Computed values

| crystal | symmetry | theory | formation energy [eV per atom] |
|---|---|---|---|
| intermetallic Ag6HgGa | P4/mmm, tetragonal | vdW-DF3-opt2 | 0.0 |